Task: estimate the PET-OMat-S+D3(BJ) (machine-learned potential) result for an Ag atom occupying a Cu lattice site in roquesite (CuInS2) (1 in 8).
Answer: substitution energy 0.3 eV

Task: estimate the DFT (PBE) result for a neutral Si-site vacancy (site 4 of 7) in Ta2W2GeSi7 in #44 (24-atom cell, from the pure elements).
Answer: formation energy E_f 2.9 eV